wurtzite GaN with 8.33% Ca and 8.33% Ti on the cation sublattice, (0001) film at -2% biaxial strain, one quasi-random Ga40Ca4Ti4N48 cell by r2SCAN+rVV10 (remark: this method missed its lab check) => in-plane optical dielectric constant (perpendicular to c) 5.67, ε∞,∥ 6.03
the reaction Pt(CH2CHCH)* → Pt* + CH2CHCH* on Si-terminated PtSi(011) (axes b < a < c) by rev-vdW-DF2 => Pt–C distance in the transition state, breaking bond 2.88 Å, abs(ν_imag) at the TS, rigid slab 63 1/cm, net Bader charge of the adsorbate at the transition state -1.90 e, zero-point energy contribution to the forward activation barrier -0.01 eV
SiH₂I₂ on Ni-terminated δ-Ni₂Si(100), indexed with b < a < c by optB88-vdW//rev-vdW-DF2 (remark: the same calculation in rev-vdW-DF2 missed its lab check on binding energies; an adsorbate has partly split; some starts fell apart, so it may be short-lived) => harmonic ΔG_ads at 200 °C, 10 Pa -1.17 eV, harmonic ΔG_ads at 300 °C, 10 Pa -0.90 eV, harmonic ΔG_ads at 400 °C, 10 Pa -0.63 eV
otherwise clean Ge(001)-2×1, strained by +1.5% in its plane, reaction SiH2* → SiH* + H* (decomposition of an adsorbed fragment; the group's H moves to a surface Ge atom that is two bonds from its site) bridging the two atoms of one dimer (Ge and Ge), 2.64 nm² cell by RPBE//r2SCAN+rVV10 (remark: not checked against measurements) => reaction energy 0.32 eV
beta-Si3N4 [P63/m], Mg on Si's site next to a vacancy of N, on the N site with 3 Si neighbours at a mean 1.73 Å, net spin 0 μB at charge +1 and 1 μB at charge 0 by DD-r2SCAN (remark: one charge is never the lowest (negative U); such values missed their lab check) => vertical luminescence energy for conduction-band electron capture, initial defect charge +1 2.61 eV, vertical electron photoionization energy of the defect in charge state 0 6.58 eV, vertical emission energy for radiative hole capture at charge state 0 0.37 eV, vertical excitation energy from the VBM to the defect level, initial charge state +1 4.34 eV
NH₃ on bare tetragonal rutile SnO₂(110), coverage 0.78 per nm², intact by r2SCAN+rVV10 => net Bader charge of the adsorbate 0.17 e, adsorbate-induced shift of the vacuum level -0.73 eV
amorphous In-Zn-O with In:Zn = 5:1, O atom (bonded to 3 In; 3.05 Å from the defect) at an O vacancy holding two H (charge +2; as one H on metal and a hydroxyl; the missing O was bonded to 3 In; nearest metals In at 2.1 Å, In at 2.1 Å, In at 2.3 Å, In at 3.4 Å and In at 3.6 Å) by r2SCAN (remark: not checked against measurements; a learned potential made the glass; includes a lasting rearrangement of the glass; without the cell's charged background, about 0.2 eV higher per unit of positive charge; with the core hole its sign may differ) => initial-state ΔBE(O 1s) vs. the O mean in the defect-free film -0.59 eV, initial-state O 1s core-level binding energy shift relative to the same atom in the defect-free structure -0.09 eV
wurtzite AlN with 8.33% Ga and 8.33% Gd on the cation sublattice, stress-free, one quasi-random Al40Ga4Gd4N48 cell, single domain by LDA (remark: not checked against measurements) => piezoelectric stress constant e33 1.62 C/m², piezoelectric stress constant e31 -0.62 C/m², piezoelectric stress constant e15 -0.41 C/m², effective piezoelectric stress coefficient e31,f of a clamped film -1.20 C/m²
the product complex of the gas-phase reaction Si(CH3)3(NHSi(CH3)3) + Si(OH)(NH2)3 → Si(CH3)3(OSi(NH2)3) + Si(CH3)3(NH2), singlet; second reactant: a molecular model of a silanol on nitride; surface modeled: silicon nitride by PW6B95-D3(BJ)//ωB97X-D3(BJ) (remark: not checked against measurements) => ΔH(298 K) relative to separated reactants -83.8 kJ/mol
wurtzite CoO(0001) with 5.7 bridging OH per nm² (a model of cobalt's native oxide), 3-hexyne adsorbed, 1.40 nm² cell by transition-state theory on optB88-vdW//r2SCAN+rVV10 (remark: not checked against measurements; this method nearly closes the oxide's gap) => molecular desorption activation energy from the local Arrhenius slope at 250 °C 0.65 eV, log10 of the molecular desorption rate constant in s⁻¹ at 150 °C 9.0, log10 of the molecular desorption rate constant in s⁻¹ at 250 °C 10.5, log10 of the molecular desorption rate constant in s⁻¹ at 350 °C 11.5, log10 of the molecular desorption rate constant in s⁻¹ at 450 °C 12.2
bare Cu2O(111), ordered monolayer of the alcohol C8H18O (R-OH → RO* + H*, R = octyl, H* on a surface anion) by optB88-vdW on rev-vdW-DF2 geometries (remark: not checked against measurements; a non-stoichiometric surface may be more stable; a small difference, which magnifies errors; at one density or more, not every molecule is bonded to the surface; at one density or more, protons moved, so the layer isn't quite the equation's product; at one density or more, includes a rearrangement of the surface) => grafting energy per additional molecule between grafting densities of 3.23 and 4.84 nm⁻² (negative = favourable) -1.8 eV
wurtzite GaN doped with 41.7% In on the cation sites, stress-free, one quasi-random Ga28In20N48 cell by PBEsol (remark: the same calculation in r2SCAN+rVV10 missed its lab check) => in-plane optical dielectric constant (perpendicular to c) 7.25, ε∞,∥ 7.48